Computed values

## cubic MgTi2O4, under biaxial strain of +2% in the (001) plane, other dimensions fixed
DFT (PBEsol) results
calculated band gap: 0.00 eV

## rhombohedral Si3Ge3N8 (R3), uniaxial strain ∥ [0001]: +1.5%
hybrid DFT (HSE06) results
calculated band gap: 4.35 eV

## BiTaTe4 (P2/m)
PBE+D3(BJ) results
calculated band gap: 0.00 eV

## 2H-ZnS, wurtzite-type initial configuration
B3PW91 results
calculated band gap: 3.39 eV
experimental value: band gap 3.91 eV (2H, 2 K, gap at Gamma)